Simulation summary

splitting of chemisorbed CCN into adsorbed C2 and a nitrogen adatom on Si-terminated CoSi2(111) was studied in harmonic transition-state theory on optB88-vdW//rev-vdW-DF2 (remark: the same calculation in rev-vdW-DF2 missed its lab check on barriers; the surface itself rearranges), where its log10 of the forward rate constant in s⁻¹ (200 °C) equals 0.3, its log10 of the forward rate constant in s⁻¹ (300 °C) equals 2.5, its log10 of the forward rate constant in s⁻¹ (400 °C) equals 4.0 and its log10 of the backward rate constant in s⁻¹ (300 °C, per site at unit coverages) equals 8.9.
CH3NH2(a) → CH3NH(a) + H(a) on the W(110) facet was studied in harmonic transition-state theory on RPBE//rev-vdW-DF2, where its log10 of the forward rate constant in s⁻¹ (200 °C) equals 3.9, its log10 of the forward rate constant in s⁻¹ (300 °C) equals 5.5, its log10 of the forward rate constant in s⁻¹ (400 °C) equals 6.6, its log10 of the backward rate constant in s⁻¹ (300 °C, per site at unit coverages) equals -0.9 and its log10 of the reaction probability per collision from the gas (300 °C) equals -5.1.
Within harmonic transition-state theory on r2SCAN+rVV10//rev-vdW-DF2, the reaction H2* → 2 H* on Mo(110) precovered with 1.1 PhEt per nm² (1.75 nm² cell, PhEt: ethylbenzene) (remark: the same calculation in rev-vdW-DF2 missed its lab check on clean surfaces' barriers; it may split as it lands) is found to have a log10 of the forward rate constant in s⁻¹ (200 °C) of 13.0, a log10 of the forward rate constant in s⁻¹ (300 °C) of 13.1 and a log10 of the forward rate constant in s⁻¹ (400 °C) of 13.1.
Within harmonic transition-state theory on r2SCAN+rVV10//rev-vdW-DF2, the reaction Ru(CH2CHCHCH2)(PhEt)* + O* → Ru(CH2CHCHCH2)* + cyclo[C(CH2CH3)(O)CHCHCHCHCH]* on Ru(0001) (PhEt: ethylbenzene) (remark: the same calculation in rev-vdW-DF2 missed its lab check on barriers; the path may rise further; only an estimate, as no saddle converged) is found to have a log10 of the forward rate constant in s⁻¹ (200 °C, per site at unit coverages) of -7.5, a log10 of the forward rate constant in s⁻¹ (300 °C, per site at unit coverages) of -3.9, a log10 of the forward rate constant in s⁻¹ (400 °C, per site at unit coverages) of -1.4 and a log10 of the backward rate constant in s⁻¹ (300 °C, per site at unit coverages) of -0.2.